Computed values

crystal  space group  case  functional  remark  top zone-centre optical mode [cm^-1]
ordered Ga₀.₅Al₀.₅N  P3m1  -  LDA  without LO-TO splitting  716
NiAs-type ScTe  P63/mmc  +3% biaxial strain in the (0001) plane  PBE  without LO-TO splitting  208
hexagonal mercury oxide  -  (0001)-plane biaxial strain: +1.5%, cell clamped out of plane  MACE-MPA-0+D3(BJ) (machine-learned potential)  without LO-TO splitting  559
YInP2  P4/mmm  -  PBEsol  without LO-TO splitting  283
BiCo₄Zr₄Sb₃  P4̄3m  -  PBE  without LO-TO splitting  250
Au₃PTe₄  I4̄2m  -  PET-OMat-S (machine-learned potential)  without LO-TO splitting  219
ordered Sn₀.₅Ge₀.₅  C2/m  -  PET-OMAD-S (machine-learned potential)  without LO-TO splitting  159
WSnS₅  I4mm  -  PET-OMAD-S (machine-learned potential)  without LO-TO splitting  524
WS2  -  sheet, -1.5% biaxial strain in its plane  LDA  without LO-TO splitting  449
CdHgSe2  P3m1  -  PET-MAD-S 1.6 (machine-learned potential)  without LO-TO splitting  180
Hf8Al4CN3  P-3m1  -  PET-OMat-S (machine-learned potential)  without LO-TO splitting  622
AlCuMo₂  P4/mmm  -  PBE  without LO-TO splitting  330
MoNi2Al  Fm-3m  -  r2SCAN  without LO-TO splitting  312
SnLiMg  F4̄3m  -  PBE+D3(BJ)  doubtful; without LO-TO splitting  343
rock-salt titanium monocarbide  -  -  RPBE  without LO-TO splitting  496
ordered Al₀.₅In₀.₅GaO₃  P3̄m1  -  SevenNet-0+D3(BJ) (machine-learned potential)  without LO-TO splitting  672